Calculated properties

## Sc2Pt2Zn15 in R-3m
r²SCAN results
width of the energy range where the principal components of Re ε differ in sign: 0.00 eV
mean interband ε″ (800–2500 nm): 55

## tetragonal ZrRu4Sn3 in I4/mmm
r²SCAN results
D(EF) with spin-orbit interaction: 0.22 per eV per atom